Calculated properties

Compound; Symmetry; Case; Theory; Strain-induced change in total energy [meV per atom]; Average in-plane stress (tensile positive) [GPa]
Sr4SbTe2Cl; I4/mmm, No. 139; (100) plane strained biaxially by +2.4%, remaining dimensions unchanged; SevenNet-0+D3(BJ) (machine-learned potential); 9.820; 1.802